Calculated properties

When O(ads) on the Si-terminated (011) face of PtSi (axes b < a < c, the most weakly bound atom of an adsorbed layer of 5.1 O atoms/nm² (4 per cell), with the others left on the surface, most stable site) is calculated with rev-vdW-DF2 (remark: the layer reconstructs the surface, and other reconstructions may be lower), the lowest of the three vibrational frequencies of O (host atoms fixed) is 249 1/cm, the middle of three vibrational eigenfrequencies with only the O atom free to move is 514 1/cm and the wavenumber ν̃ of the highest of three localised oxygen vibrations in a static lattice is 628 1/cm.
We ran LAK with a full core hole on r2SCAN geometries on an O atom (neighbours Ga at 1.88 Å (which has 4 O), Zn at 1.94 Å (4 O), In at 2.13 Å (5 O), In at 2.39 Å (6 O)) in amorphous In-Ga-Zn oxide (In:Ga:Zn = 3:1:2) (defect-free, quenched sample 5, 1 eV broadening, energy scale calibrated to ZnO's measured peak) (remark: not checked against measurements; a learned potential made the glass) and found that its σ_peak (O K-edge absorption, 1st of 2 peaks) is 1.14 Mb and its X-ray absorption cross-section σ at the 2nd of 2 O K-edge peaks is 0.80 Mb.
We ran rev-vdW-DF2 on the band of the antisymmetric Hf-N stretch of NH2 bonded to Hf (mixed with the motion of the slab's own bonds; the higher in wavenumber of 2 such; one mode per cell) at the reacting site after the step N-H* + N-Hf(NH2)3* → (N)2Hf(NH2)2* + NH3 (earlier: HfCl4 binds at N-H and loses Cl as HCl, then NH3 replaces the grafted group's Cl with NH2, releasing HCl (three times)) on (0001) surface of β-Si3N4 bearing 6.0 NH2 and 6.0 NH per square nanometer (cell area 1.5 nm²) (remark: the product may have lower forms) and found that its d_avg of the bonds involved in the stretching mode is 2.106 Å.
When magnesium incorporated on the gallium sublattice next to cadmium incorporated on the gallium sublattice in hexagonal GaN (minimum-energy configuration at every charge state) is calculated with r2SCAN (remark: not checked against measurements), the lowest eigenvalue of the elastic dipole tensor in charge state 0 (positive for lattice expansion) is 10.3 eV, the second-largest principal component of the elastic dipole tensor for charge state 0 (positive if the defect expands the lattice) is 12.7 eV and the largest principal value of the elastic dipole tensor in charge state 0 (positive for lattice expansion) is 17.5 eV.
When coplanar Te_S–V_S defect pair in 2D 2H-MoS2 (free-standing monolayer) is calculated with rev-vdW-DF2 (remark: not checked against measurements), the pairing energy for neutral pair from neutral constituents (energy cost of separating the pair) is 0.04 eV.
When In-P bond breaking by OH⁻(aq) in InP modeled as an In(OH)2(H2O)-PH2 cluster (with 1 more explicit water and 1 M etchant, by hydrolysis) is calculated with ωB97M-V/SMD//B3LYP-D4 (remark: this method missed its lab check; the metal has fewer neighbors than in many solids, so may react far more easily than its film; the metal may hold too few waters; with so few waters the barrier may be far off; ωB97M-V's barriers on metals are below measured ones), the gas-phase electronic contribution to the activation free energy at 25 °C is 160.4 kJ mol⁻¹, the implicit solvation contribution to the free energy barrier at 25 °C is -43.7 kJ mol⁻¹, the ZPE correction to the activation free energy at 25 °C is -9.0 kJ mol⁻¹, the ΔH‡_thermal (25 °C, excl. ZPE) is 3.0 kJ mol⁻¹ and the activation entropy term −TΔS‡ at 25 °C is -6.3 kJ mol⁻¹.
When a single Rh impurity atom in glassy SiOₓ with x = 1.5 (net charge 0, mean of the cells) is calculated with PBEsol on r2SCAN geometries (remark: not checked against measurements; the glass is a bond-switching model), the energy barrier to migrate 10 Å from the most stable site is 2.36 eV.
When the band of the O-H stretch of hydrogen-bonded OH bonded to Hf and Si (one mode per cell) at the reacting site after the step O-H* + HfI4 → O-HfI3* + HI on Q³ α-cristobalite SiO2(101) surface (4.9 SiOH nm⁻²) (cell area 1.6 nm²) is calculated with r2SCAN+rVV10 (remark: such values missed their lab check in r2SCAN+rVV10; the product may have lower forms; rough for a hydrogen-bonded group), the anharmonic frequency (Morse estimate) is 3273 1/cm.
When oxygen at an interstitial site next to fluorine at an interstitial site in zinc blende Si0.5Ge0.5 in F-43m, no. 216 (an ordered alloy, charge 0, spin 1/2, about Cs symmetry, nucleus: Si with 4 Ge at 2.38 to 2.40 Å, 2.38 Å from the atom with the most spin) is calculated with PBEsol on HSE06 geometries (remark: this charge is never the stable one; sensitive to the k-mesh; the isotropic part lacks core polarization), the Si-29 contact hyperfine constant is -15.4 MHz and the ²⁹Si anisotropic HFCC A_aniso (A∥ = A_iso + 2A_aniso) is -3.12 MHz.
We ran RPBE//rev-vdW-DF2 on the reaction OH* → H* + O* on Si/Ti-terminated C54-TiSi2(131) (axes a < b < c) (remark: the surface itself rearranges) and found that its transition-state energy relative to the adsorbed reactant is 1.06 eV.
We ran LAK on r2SCAN geometries on α-Ga2O3 (R-3c) with Zr on 1.56% of the Ga sites (6.5×10²⁰ cm⁻³) (periodic array of neutral dopants, at the undoped r2SCAN lattice, no spin-orbit coupling) (remark: not checked against measurements) and found that its free-electron-to-donor ratio n/N_D is 1.
When the etch step ClF(g) → Cl (on the site's neighbour Si and a further Si) + F (on the site's own Si), with the surface's Si-Si parted, and Si-Cl formed (the first reaction of ClF near the Si-Si dimer bond of (*Si)2(*SiCl)SiCl) on Si(100)-(2×1), with one Cl on each dimer atom (1.18 nm² cell) is calculated with HSE06-D3(BJ)//r2SCAN+rVV10 (remark: not checked against measurements), the initial-state adsorption energy E_ad (negative for binding) is -0.17 eV.
When aqueous-phase scission of the aluminum–phosphorus bond in Al(OH)2(H2O)-PH2 (a molecular model for AlP) by HF (3 additional explicit H₂O, etchant at 1 mol L⁻¹, path starting with binding of the new group at the metal center) is calculated with ωB97M-V/SMD//B3LYP-D4 (remark: this method missed its lab check; the change with temperature is unreliable; the metal has fewer neighbors than in many solids, so may react far more easily than its film; the metal may hold too few waters; ωB97M-V's barriers on metals are below measured ones), the maximum Gibbs energy rise from the reactants or any minimum to a later transition state at 80 °C is 46.9 kJ mol⁻¹ and the log₁₀(k_TST/s⁻¹) per bond (80 °C, [etchant] = 1 M) is 5.9.
When barium incorporated on the tin sublattice in tetragonal Zn2SnO4 in P4122, no. 91 is calculated with r2SCAN, the nearest-neighbour distance d_NN of Ba (neighbour: O), charge -2 is 2.42 Å and the Ba dopant offset from the lattice site at q = -2 is 0.43 Å.
When substitutional F on the O site in amorphous In-Ga-O (In:Ga = 1:1) (O site, originally CN = 3 with r(O–Ga) = 1.88, 1.93 Å and r(O–In) = 2.17 Å) is calculated with DD-PBE0 (remark: a learned potential made the glass; not checked against measurements; one site in one model; includes a lasting rearrangement of the glass), the Fermi level, counted upwards from the conduction band minimum, at which the ion takes two electrons and parts into a neutral O vacancy and a distant ion (charge +1) is 0.48 eV.
When an O atom (bonded to 2 In and 2 Zn; 2.45 Å from the defect) at an O vacancy holding one H (charge -1; as H on metal; the missing O was bonded to 4 In; nearest metals In at 2.0 Å, In at 2.0 Å, In at 2.5 Å, In at 2.5 Å and Zn at 3.4 Å) in amorphous indium gallium zinc oxide with an atomic ratio of In:Ga:Zn = 10:1:1 is calculated with r2SCAN (remark: not checked against measurements; a learned potential made the glass; it may ionize in a larger cell; metals trap two of the electrons, and in HSE06 such forms are almost never as stable as charge +1; without the cell's charged background, about 0.2 eV higher per unit of positive charge; with the core hole its sign may differ), the O 1s binding energy shift without final-state effects, relative to the O average in the defect-free film is 0.20 eV and the initial-state chemical shift of the O 1s XPS binding energy from the same atom's defect-free value is 0.02 eV.